Calculated properties

ScAg2NaCl6 (space group R-3) by DFT-r2SCAN → volume 23.9 Å³/atom
2H-SiGe by DFT-HSE06 → lattice constant a 3.910 Å, lattice constant c 6.455 Å, density 3.914 g/cm³, mean distance to the nearest neighbour 2.399 Å, shortest distance from Ge to its first shell of neighbours 2.399 Å, longest distance from Ge to its first shell of neighbours 2.416 Å
AgAuCl6 (space group P312) by r2SCAN+SOC (remark: doubtful: the gap is so narrow that the bands may be inverted) → mean electron effective mass 1.08 m_e
AuPt2Mg3 (space group P4/mmm) by PET-OMat-S (machine-learned potential) → elastic constant C44 65.88 GPa, Poisson's ratio (Hill average) 0.323, longitudinal speed of sound in a polycrystal 3.869 km/s, transverse speed of sound in a polycrystal 1.978 km/s, elastic Debye temperature 259.0 K
GeSSe (space group P-3m1), on the lattice of HfSSe by DFT-HSE06 → theoretical band gap 0.92 eV
Cd4S3Te (space group Cm) by DFT-PBEsol (remark: without LO-TO splitting) → highest zone-center phonon frequency 278 cm-1
Ga2Cu2SeTe3 (space group C2), -3.6% biaxial strain in the (001) plane, other dimensions held by DFT-r2SCAN (remark: without LO-TO splitting) → highest zone-center phonon frequency 251 cm-1
lithium hexahydridoplatinate(IV) (Li2PtH6) (space group Fm-3m) by DFT-HSE06 → theoretical band gap 3.93 eV